Computed values

According to r2SCAN meta-GGA, Zn$_3$LaSi [#107] has a basal-plane ρ$_e$-ph at room temperature of 19.35 uOhm cm, a phonon contribution to the c-axis resistivity at room temperature of 44.77 uOhm cm, a total EPC strength λ of 0.320 and a 300 K electron mean free path of 10.01 nm.